DFT results

With PET-OMat-S (machine-learned potential), we obtain for ordered Cs2K0.5Na0.5As (P-6m2) an elastic constant C44 of 6.87 GPa, a highest zone-centre vibration of the computed cell of 136.9 cm⁻¹, a Poisson's ratio (Hill average) of 0.297, a longitudinal speed of sound in a polycrystal of 2.117 km/s, a transverse speed of sound in a polycrystal of 1.138 km/s and an elastic Debye temperature of 106.8 K.